Simulation summary

Si (silicon), V_Si-C_Si associate, total magnetic moment 1 μB for q = +1 and 0 μB for q = 0 | r2SCAN meta-GGA (remark: the spin is unsure; may be a broken-symmetry spin state; such values missed their lab check) | reorganization energy in charge state +1, from the optimized geometry of charge state 0: 0.12 eV | S_HR in charge state +1, from the geometry of charge state 0: 10 | effective phonon frequency ħΩ for charge state +1 in the +1/0 configuration coordinate diagram: 12 meV | reorganization energy in charge state 0, from the optimized geometry of charge state +1: 0.16 eV | S_HR in charge state 0, from the geometry of charge state +1: 12 | effective phonon frequency ħΩ for charge state 0 in the +1/0 configuration coordinate diagram: 13 meV
monoclinic HfO2 (P21/c), Ir on Hf's site, net spin 0 μB at charge +1 and 1 μB at charge 0 | r2SCAN meta-GGA (remark: the spin is unsure; a lower electronic state was found; such values missed their lab check) | reorganization energy in charge state +1, from the optimized geometry of charge state 0: 1.16 eV | S_HR in charge state +1, from the geometry of charge state 0: 29 | effective phonon frequency ħΩ for charge state +1 in the +1/0 configuration coordinate diagram: 34 meV | reorganization energy in charge state 0, from the optimized geometry of charge state +1: 1.28 eV | S_HR in charge state 0, from the geometry of charge state +1: 47 | effective phonon frequency ħΩ for charge state 0 in the +1/0 configuration coordinate diagram: 23 meV
monoclinic InGaZnO4 (IGZO) (P2/m, no. 10), point defect N_O, ordered-cation cell, O site, neighbours 2 Ga + 2 Zn, d_avg = 1.99 Å, M = 2 μB (q = +1), M = 1 μB (q = 0), metastable at q = 0 | DD-r2SCAN (remark: one charge is never the lowest (negative U); such values missed their lab check) | reorganization energy in charge state +1, from the optimized geometry of charge state 0: 0.83 eV | S_HR in charge state +1, from the geometry of charge state 0: 23 | effective phonon frequency ħΩ for charge state +1 in the +1/0 configuration coordinate diagram: 30 meV | reorganization energy in charge state 0, from the optimized geometry of charge state +1: 0.98 eV | S_HR in charge state 0, from the geometry of charge state +1: 24 | effective phonon frequency ħΩ for charge state 0 in the +1/0 configuration coordinate diagram: 35 meV
bixbyite indium oxide (Ia-3, no. 206), point defect Cr_In, 6-fold O-coordinated In site, mean distance 2.19 Å, total magnetic moment 2 μB for q = +1 and 3 μB for q = 0, metastable configuration for q = 0 | r2SCAN meta-GGA (remark: from an extrapolated curve; such values missed their lab check) | reorganization energy in charge state 0, from the optimized geometry of charge state +1: 0.85 eV | S_HR in charge state 0, from the geometry of charge state +1: 18